Calculated properties

Task: estimate the RPBE//rev-vdW-DF2 result for the bond scission of adsorbed CH3F that gives CH3* and F* on rhodium (211) (remark: not checked against measurements).
Answer: reaction energy (each species adsorbed separately) -0.95 eV

Q: What does TASK on r2SCAN geometries give for the extrinsic stacking fault (ESF) on (0001) in hexagonal BeO [P63mc, No. 186] (spacing between periodic images d = 50 Å) (remark: not checked against measurements)?
A: The calculated band gap without the fault is 9.925 eV.

Q: What does ωB97M-V/SMD//B3LYP-D4 give for the first intermediate in the cleavage of the Si–Ge bond of the SiGe cluster model SiH(GeH3)2-GeH3 by OH⁻ in water (3 further explicit waters, etchant at 1 mol/L, associative path; at this point: adduct)?
A: The Si-Ge Wiberg bond order (bond to the leaving group) is 0.95, the intrinsic atomic orbital charge on the central Si is 0.54 e, the intrinsic atomic orbital charge on the leaving Ge is 0.18 e and the Si-O Wiberg bond order (new bond) is 0.45.

Q: What does HSE06-D3(BJ)//r2SCAN+rVV10 give for the reaction CH3* + H* → CH4(g) (recombinative desorption) at two bonded surface atoms (Si-CH3 and C-H) on 4H-SiC(11-20) that is otherwise covered with H (1.07 nm² simulation cell) (remark: r2SCAN+rVV10 missed its lab check on barriers)?
A: The activation barrier is 3.49 eV and the reverse barrier (from the adsorbed products) is 0.87 eV.

Task: estimate the HSE06 on r2SCAN geometries result for an O atom (bonded to 2 Ga and 1 Zn; 2.91 Å from the defect) at interstitial H (charge +1; as a hydroxyl; nearest metals Zn at 2.5 Å, Zn at 2.5 Å, In at 2.7 Å, Ga at 2.9 Å and Zn at 3.0 Å) in amorphous In-Ga-Zn-O (In:Ga:Zn = 1:3:6) (remark: such values missed their lab check; a learned potential made the glass; the structure isn't a minimum in HSE06).
Answer: quadrupole coupling C_Q of ¹⁷O -4.93 MHz

Task: estimate the LDA result for anatase TiO2 with 1 Ti replaced by Zn plus 1 Zn interstitial per 8 f.u. (minimum-energy configuration among those examined, symmetry P1, at zero applied stress, ideal anatase axes ordered a ≤ b) (remark: the same calculation in PBEsol on the r2SCAN+rVV10 structure missed its lab check).
Answer: optical permittivity along a 6.60, optical permittivity along b 6.32 and optical permittivity along c 5.98

Q: What does r²SCAN give for Cl on O's site in amorphous In-Zn oxide (In:Zn = 1:5) (at an O site originally bonded to Zn at 1.98 Å, Zn at 2.01 Å, In at 2.16 Å, In at 2.23 Å) (remark: a learned potential made the glass; not checked against measurements; one site in one model)?
A: The reaction energy of filling the O vacancy (negative if favourable) (from ½Cl2, charge 0 when empty and +1 when filled, Fermi level at the conduction band minimum) is -2.87 eV and the reaction energy of filling the O vacancy (negative if favourable) (from ½Cl2, charge +2 when empty and +1 when filled, Fermi level at the conduction band minimum) is -2.46 eV.

Q: What does rev-vdW-DF2 give for the 1,3-cyclohexadiene/Mo(110) adsorption system (chd: 1,3-cyclohexadiene) (remark: this method missed its lab check)?
A: The adsorption energy (negative if bound) is -2.67 eV and the formation energy (against CH4(g) and H2(g)) is 3.88 eV.

Task: estimate the HSE06 on r2SCAN geometries result for an In atom (bonded to 6 O at 2.13 to 2.35 Å) in amorphous In-Ga-Zn oxide (In:Ga:Zn = 4:2:3) (defect-free, quenched sample 5) (remark: such values missed their lab check, which had only other elements; a learned potential made the glass).
Answer: quadrupole coupling C_Q of ¹¹⁵In -153 MHz

Task: estimate the HSE06 result for a nearest-neighbor B_{Si}–Al_{Si} pair in diamond cubic Si (charge -1, spin 1/2, about C3v symmetry, nucleus: Si with 4 Si at 2.36 to 2.37 Å, 5.75 Å from the atom with the most spin, mean of 3 alike) (remark: probably depends on the cell's size; the isotropic part lacks core polarization).
Answer: principal ²⁹Si hyperfine value (smallest in size) -1.37 MHz, principal ²⁹Si hyperfine value (middle in size) -1.71 MHz and principal ²⁹Si hyperfine value (largest in size) -6.37 MHz

Task: estimate the r2SCAN+rVV10 result for a free-standing (112) film of 8 cation layers cut from tetragonal (P42/nmc) HfO2 (indexed on a 3.6 × 3.6 × 5.2 Å cell, with 1 HF taken up on each face per 36 Å² cell) (remark: not checked against measurements; it may have no barrier to the lower form; only metastable).
Answer: mean bond length in cation layer 1 (counted from the surface, mean of both faces) 2.065 Å, mean bond length in cation layer 2 (counted from the surface, mean of both faces) 2.101 Å, mean bond length in cation layer 3 (counted from the surface, mean of both faces) 2.167 Å and mean bond length in cation layer 4 (counted from the surface, mean of both faces) 2.129 Å

Task: estimate the RPBE on r2SCAN+rVV10 geometries result for one Zn atom on free-standing monolayer h-BN with a four-atom hole (one N and its three neighbours) whose 6 rim atoms are replaced by O (remark: not checked against measurements).
Answer: barrier to pass through the sheet from where it lands 1.86 eV